1. zirconium solute at the Σ9 (114)[1-10] coincidence-site-lattice symmetric tilt boundary in bcc molybdenum, solute replacing Mo at 2.1 Å from the GB plane, coverage of 1 atom per 0.84 nm²: r2SCAN (remark: this method missed its lab check) E_seg relative to a substitutional site in bulk Mo (negative if bound) -0.21 eV
2. Al at the Mo(110)/Si-terminated 3C-SiC(111) coincidence interface, solute on an Mo site, 3.1 Å from the interface, 0.84 nm²/solute, 6:5 matched surface cells, rotated 19.5°, SiC strained by 2.3%/0.2%: r2SCAN (remark: not checked against measurements; an idealized interface, with no sites tried inside the SiC) E_seg relative to a substitutional site in bulk Mo (negative if bound) 0.09 eV